DFT results

monoclinic BaSr3AsSe2I in Pm
functional: WC
remark: doubtful: it includes the strain energy of another functional's geometry
formation enthalpy: -1.75 eV per atom

tetragonal Ta-Nb-Rh compound TaNb2Rh3 in P4/mmm
functional: MACE-MPA-0 (machine-learned potential)
min. optical phonon freq. at Γ (imag. as negative): 64.96 cm-1